{"compound": "BeF2", "space_group": "#186", "method": "r²SCAN+rVV10", "E_f [eV/atom]": -3.50, "experiment": "BeF2 (α (hexagonal, α-quartz type)): formation enthalpy -245.4 kcal/mol (298 K, calorimetry plus transition enthalpy)"}